Simulation summary

Formula  Space group  Method  Site moments (U) [μB]
Rb2Ag2US4  C2/m  r2SCAN+rVV10  1.95